According to DFT-HSE06, TiCu3 (Fm-3m, #225) has a volume of 12.9 Å³/atom.

According to DFT-PBEsol, Cs2AcLaSeS3 (Pm, #6) has a volume of 33.5 Å³/atom.

At the PET-OMat-S (machine-learned potential) level, Zr3TaC2N2 (R-3m) (+1.5% biaxial strain in the (0001) plane) shows a volume of 12.3 Å³/atom.

According to DFT-HSE06, VTaGe4 (C2/m, #12) has a volume of 15.2 Å³/atom.

At the PET-OMAD-S (machine-learned potential) level, MgAl2B6 (R-3m) shows a volume of 8.7 Å³/atom.

At the DFT-HSE06 level, AgGaPH (P3m1, #156) shows a volume of 16.5 Å³/atom.

At the MACE-MPA-0 (machine-learned potential) level, TaNi2Al (Fm-3m, #225) shows a volume of 13.3 Å³/atom.

At the DFT-PBEsol level, Ga2PSb (I-42d, #122) shows a volume of 23.9 Å³/atom.